Simulation summary

reaction MoH2Cp2* → MoH2(cyclo[CCHCHCHCH])(Cp)* + H* on Mo(111); RPBE//rev-vdW-DF2 (remark: it probably has a faster way to split; only an estimate, as no saddle converged; further bonds break past the saddle); apparent activation barrier, referenced to the gas-phase reactant: -1.62 eV
O vacancy near the amorphous SiO2/β-Ga2O3(-201) interface, 6.1 Å into the β-Ga2O3 from interface 1, total charge +2, reaction: H in the O vacancy + H on a nearby anion → the vacancy + H2; r²SCAN + harmonic transition-state theory (remark: one path at one site in one model; only H's modes are counted; no tunnelling; not checked against measurements); KIE (k_H/k_D) of the forward reaction at 125 °C: 3.5; KIE (k_H/k_D) of the forward reaction at 400 °C: 2.3; reverse H/D kinetic isotope effect at 125 °C: 2.6; reverse H/D kinetic isotope effect at 400 °C: 2.2
amorphous Ga-Zn oxide (Ga:Zn = 5:1), O atom (bonded to 2 Ga and 1 Zn; 2.72 Å from the defect) at interstitial H (charge -1; as a hydroxyl; nearest metals Ga at 2.4 Å, Ga at 2.5 Å, Ga at 2.6 Å, Ga at 3.1 Å and Ga at 3.2 Å); LAK on r²SCAN geometries (remark: such values missed their lab check; a learned potential made the glass; metals trap two of the electrons; includes a lasting rearrangement of the glass); ¹⁷O NMR quadrupolar coupling parameter C_Q: -5.03 MHz
TS1 for aqueous H2O2 oxidation of the Ge-Si bond in the SiGe cluster GeH(OH)2-SiH3, 3 further explicit waters, etchant at 1 mol/L, multistep oxidation; at this point: Si-O forms and 2 H transfers; B3LYP-D4/C-PCM; imaginary-mode frequency ν_i (magnitude): 271 cm-1
Si2Ta (space group P6_222), V_Si–B complex, B coordination: 7 Si + 5 Ta; DFT (r2SCAN); nearest B–Si separation: 2.43 Å; nearest B–Ta separation: 2.54 Å; off-centre distance of boron from the closest ideal silicon site (vacated): 0.01 Å
OH-terminated α-cristobalite SiO2(101), 4.9 single SiOH/nm², reaction O-VO(OiPr)2* → O-VHO(OiPr)* + Me2C=O (β-hydride elimination; following O-H* + VO(OiPr)3 → O-VO(OiPr)2* + iPrOH; the grafted V is bonded to one O of the surface), surface supercell of 1.63 nm²; rev-vdW-DF2//r²SCAN+rVV10 (remark: not checked against measurements); forward activation energy: 1.97 eV; activation energy of the reverse reaction starting from the adsorbed products: 0.31 eV; E_a,overall incl. desorption (largest energy increase from any state to a later one): 2.44 eV
layered hexagonal phase of AlN containing beryllium at 25% and tin at 25% of the cation sites, constrained to stay flat, σ = 0, single SQS configuration, Al24Be12Sn12N48; r²SCAN+rVV10 (remark: not checked against measurements); a-axis lattice constant: 3.262 Å; cell parameter c: 4.593 Å
the reaction SiH2I2* → SiH2I* + I* on Si-terminated tetragonal WSi2(112) precovered with 9.6 CO per nm², 1.24 nm² cell; rev-vdW-DF2 (remark: this method missed its lab check on clean surfaces' barriers; the layer has a lower arrangement that the search missed; the barrier may be too high, as the path starts above the reactants' lowest state; the surface itself rearranges; counts from the reactant's rearranged layer; the top may be too high, as its layer is in a higher form than the reactant's; the search may have missed a lower arrangement of the layer; may include a further rebuilding of the surface; the layer is metastable; only an estimate, as no saddle converged); apparent activation barrier, referenced to the gas-phase reactant: 1.28 eV
diamond-cubic Ge, N–Si complex (N_Ge–Si_Ge), energetically preferred configuration in each charge state; DFT (r2SCAN); minimum eigenvalue of the elastic dipole tensor P(q = +1), electron chemical potential at the VBM (positive for a defect that expands the host): -13.5 eV; P_2 (principal elastic dipole components ordered P_1 ≤ P_2 ≤ P_3, positive = expansive), q = +1, E_F = E_VBM: -11.7 eV; largest principal elastic dipole component, q = +1, Fermi level referenced to and set at the VBM (positive sign for lattice dilation): -11.7 eV
Ga-Zn-O in the amorphous phase (Ga:Zn at. ratio 1:1), O atom (neighbours Ga at 1.85 Å (which has 3 O), Ga at 1.87 Å (4 O), Zn at 1.94 Å (4 O); 2.4 Å from the defect) at an O vacancy with one H 3.2 Å away (charge 0; as H on metal; the missing O was bonded to 2 Ga and 1 Zn; the metals nearest to the vacant site are Ga at 1.6 Å, Zn at 1.7 Å, Zn at 2.6 Å, Ga at 3.1 Å and Ga at 3.2 Å); HSE06 on r²SCAN geometries (remark: a learned potential made the glass; this form is never the stable one in HSE06); s contribution to the local spin moment in the PAW sphere: 0.002 electrons; α minus β p-electron population in the atom's PAW sphere: 0.037 electrons
the aqueous cleavage of the Si-Ge bond of Si(OH)-Ge at a corner of a ten-atom cage cut from silicon and capped with H, as on a (111) face, with Si elsewhere (a cluster model of SiGe) by OH⁻, 3 further explicit waters, etchant at 1 mol/L, an alternative to the lowest path found, associative path; ωB97M-V/SMD//B3LYP-D4 (remark: this method missed its lab check; ωB97M-V's barriers for Ge and SiGe are far above those from measured etch rates); overall free-energy barrier ΔG‡ (25 °C, largest climb from the reactants or any earlier minimum): 59.6 kJ mol⁻¹
a shorted capacitor of polar (Pca21) HfO2 (001) between Mo(110) electrodes, 8 cation planes thick, bcc Mo strained to fit the film, abrupt single-domain model, polarization counted from cubic fluorite, with 1/2 H added for each outermost cation at its top interface, polarized away from the top interface, at the interface that the polarization points away from; r²SCAN+rVV10 (remark: not checked against measurements); surface density of contacts between the film's Hf and the electrode's Mo: 22.9 per nm²; minimum distance between Hf in the film and Mo in the electrode: 2.93 Å; mean contact distance d(Hf_film–Mo_electrode): 3.43 Å
wurtzite ZnO (space group P63mc), Tc on Zn's site, charge +1, spin 2, about Cs symmetry, nucleus: O with 3 Zn at 2.02 to 2.04 Å and 1 Tc at 2.05 Å, 2.05 Å from the atom with the most spin; PBEsol on HSE06 geometries; ¹⁷O isotropic hyperfine coupling constant: -0.62 MHz; uniaxial hyperfine constant b of the oxygen-17 nucleus (A∥ = a + 2b): 2.22 MHz; ¹⁷O nuclear quadrupole coupling e²Qq/h: -1.07 MHz; net unpaired spin inside the atomic Voronoi polyhedron: 0.124 electrons
diamond cubic Si, Zn–F complex (Zn_Si–F_i), total magnetization (μB): 2 for q = +1, 1 for q = 0; HISS (remark: the spin is unsure; such values missed their lab check); ħω_eff, charge state q = +1, along the +1/0 configuration coordinate: 14 meV; reorganization energy in charge state 0, from the optimized geometry of charge state +1: 0.24 eV; electron–phonon coupling strength (Huang–Rhys factor) in charge state 0, from the geometry of charge state +1: 15; ħω_eff, charge state q = 0, along the +1/0 configuration coordinate: 16 meV; PL FWHM (0 K, electron capture, initial charge +1): 0.13 eV
hydrogen-terminated diamond (001) (2×1) surface, neutral Sn atom on C's site, surface supercell of 1.01 nm²; rev-vdW-DF2//r²SCAN+rVV10 (remark: r2SCAN+rVV10 missed its lab check; includes a rearrangement of the surface); segregation energy from the ninth to the top atomic layer, negative if favourable: -9.61 eV; layer-9-to-layer-2 segregation energy, negative values favour segregation: -6.48 eV; E_seg(9→3), inter-row site, negative = favourable: -3.70 eV; energy of the atom in the third layer under a dimer row relative to the ninth layer: -0.66 eV; fourth-layer segregation energy between the dimer rows, referenced to the ninth layer, negative if favourable: -2.22 eV; layer-9-to-layer-4 segregation energy, beneath-dimer-row position, negative values favour segregation: 1.27 eV
polar o-Hf0.5Zr0.5O2 co-doped on the cation sublattice with Al (6.25%) and Ta (6.25%), biaxially strained (-2%) (001) film, single Hf14Zr14Al2Ta2O64 SQS, coherent polarization reversal through the tetragonal structure; r²SCAN+rVV10 (remark: the tetragonal structure is distorted); cell volume per cation at the saddle point: 32.23 Å³; calculated E_gap (at the transition state): 4.19 eV